First-principles data

Compound  Space group  Case  measured  Theory  Result
tetragonal Ru₃V₂  I4/mmm  neutral vacant ruthenium site (4-fold site), supercell size: 25 atoms  -  LAK  density of states within about 0.4 eV of the Fermi level 0.767 states/eV per atom
tetragonal CaGaGeRh₂  I4mm  neutral vacant rhodium site, supercell size: 25 atoms  -  AM05  density of states within about 0.4 eV of the Fermi level 0.479 states/eV per atom
UMo6S8  R-3  Cl substituting for S (3-fold site), 6.25% Cl  -  PBEsol  density of states within about 0.4 eV of the Fermi level 0.467 states/eV per atom; spin polarisation near the Fermi level 86.44 %; net spin moment of the cell 5 μB; largest spin moment on one atom 2.193 μB
Mg2ZrFeRh4  P4/mmm  Cu substituting for Mg (site 1 of 2), 1 in 8  -  r2SCAN+rVV10  density of states within about 0.4 eV of the Fermi level 0.359 states/eV per atom; spin polarisation near the Fermi level -8.97 %; net spin moment of the cell 17.34 μB; largest spin moment on one atom 3.495 μB
Bi3Te4  C2/m  -  -  r2SCAN+D3(BJ)  density of states within about 0.4 eV of the Fermi level 0.426 states/eV per atom
orthorhombic C₃TaTi₃  Cmcm  -  -  MS0  density of states within about 0.4 eV of the Fermi level 0.342 states/eV per atom
tetragonal AgIr₂Zn₉  P4/mmm  nickel atom occupying a zinc lattice site (site 1 of 4), 1 of 36 replaced  -  HSE06  density of states within about 0.4 eV of the Fermi level 0.232 states/eV per atom
trigonal Si₂Ta  P3₂12  beryllium atom occupying a silicon lattice site, 1 of 18 replaced  -  HSE06  density of states within about 0.4 eV of the Fermi level 0.224 states/eV per atom
rhombohedral Ag₅Sn  R32  lead atom occupying a tin lattice site, dopant: Pb, 12.5%  -  r2SCAN+SOC  density of states within about 0.4 eV of the Fermi level 0.263 states/eV per atom
tetragonal NpSn₃  P4/mmm  -  NpSn3 (AuCu3 type, Pm-3m): ordered moment 0.3 μB (for Np, Mössbauer resonance)  SOGGA11  density of states within about 0.4 eV of the Fermi level 1.685 states/eV per atom; largest spin moment on one atom 3.631 μB
trigonal InSbSn  P3m1  -  -  PBEsol  density of states within about 0.4 eV of the Fermi level 0.410 states/eV per atom
rhombohedral HfN₄Ti₂Zr  R3̄m  -  -  PBEsol  density of states within about 0.4 eV of the Fermi level 0.381 states/eV per atom
trigonal GeNi₄SiSr₂  P3̄m1  neutral silicon antisite on the nickel site (next to 3 Ge and 3 Ni), supercell size: 32 atoms  -  HSE06  density of states within about 0.4 eV of the Fermi level 0.413 states/eV per atom
orthorhombic Fe₃Mn₁₃  Amm2  zinc atom occupying an iron lattice site (next to 2 Fe and 10 Mn), 1 of 6 replaced  -  N12  density of states within about 0.4 eV of the Fermi level 1.734 states/eV per atom; spin polarisation near the Fermi level -2.97 %; net spin moment of the cell 100.4 μB; largest spin moment on one atom 3.313 μB
trigonal GeSi₂Ti₆  P31m  neutral vacant germanium site, supercell size: 54 atoms  -  LDA  density of states within about 0.4 eV of the Fermi level 0.813 states/eV per atom
tetragonal Al₄NiPt₃  P4/mmm  -  -  r2SCAN-L  density of states within about 0.4 eV of the Fermi level 0.384 states/eV per atom